Calculated properties

Task: estimate the DFT (r2SCAN) result for a Ga atom (bonded to 4 O at 1.79 to 1.86 Å) in InGaZnO4 in a low-density amorphous state at 5.24 g/cm³ (pristine structure from quench run 6) (remark: such values missed their lab check; a learned potential made the glass).
Answer: ⁷¹Ga C_Q 13.4 MHz and quadrupolar asymmetry parameter ηQ 0.62